First-principles data

transition-state theory on HSE06-D3(BJ)//r2SCAN+rVV10 run on a-InGaZnO4 with an OH site density of 6.9 sites/nm², reaction O-H* + Ru(tmm)(CO)3 → O-Ru(CO)3(tmm·H)* (Ru(tmm)(CO)3 = tricarbonyl(trimethylenemethane)ruthenium) at a full inhibitor layer of butanethiol (bound by BuSH + OH* → C4H9S* + H2O; 5.2 per nm²), 1.16 nm² surface unit cell, gas-phase pressure of 10 Pa (remark: not checked against measurements; from a constrained structure, not a true saddle; one patch of a glass that a learned potential made; the final products' energy is unknown; the slab has a lower form; with estimated vibrations) finished: log10 of the net turnover frequency in s⁻¹ at 150 °C, neglecting competing reactions = -57.7, log10 of the net turnover frequency in s⁻¹ at 250 °C, neglecting competing reactions = -46.8, log10 of the net turnover frequency in s⁻¹ at 350 °C, neglecting competing reactions = -39.4